First-principles data

With optB88-vdW, we obtain for Y2RuPtZn in Imm2 an electronic DOS in a window of about ±0.2 eV centered on the Fermi energy of 0.528 states/eV per atom. With r2SCAN+rVV10, we obtain for HfPbSe3Te in P3m1 (under biaxial strain of +2.4% in the (0001) plane, other dimensions fixed) an electronic DOS in a window of about ±0.2 eV centered on the Fermi energy of 0.169 states/eV per atom, an elastic strain energy of 11.20 meV atom⁻¹ and a mean biaxial stress (tension positive) of 2.556 GPa. Calculations on LaCuZnAl2 in I-4m2 with DFT-PBEsol yield an electronic DOS in a window of about ±0.2 eV centered on the Fermi energy of 0.442 states/eV per atom, a shear modulus (VRH average) of 15.38 GPa, a Hill-averaged Young's modulus of 43.49 GPa, a second-order elastic constant C11 of 153.2 GPa, a second-order elastic constant C12 of 35.16 GPa and a second-order elastic constant C13 of 64.52 GPa. Calculations on HfTiCo2W2 in Imm2 with optB86b-vdW yield an electronic DOS in a window of about ±0.2 eV centered on the Fermi energy of 1.260 states/eV per atom. With MN15-L, we obtain for delta′-Ti2N in I41/amd ((001) biaxial strain, ε = +2%) an electronic DOS in a window of about ±0.2 eV centered on the Fermi energy of 0.412 states/eV per atom. Calculations on TaNbMo8 in Cmmm with hybrid DFT (HSE06) yield an electronic DOS in a window of about ±0.2 eV centered on the Fermi energy of 0.354 states/eV per atom. Calculations on AgAl3 in C2/c (on the lattice of CuAl3) with N12 yield an electronic DOS in a window of about ±0.2 eV centered on the Fermi energy of 0.337 states/eV per atom. With WC, we obtain for SnGe5 in P3m1 (at 6 GPa) an electronic DOS in a window of about ±0.2 eV centered on the Fermi energy of 0.044 states/eV per atom.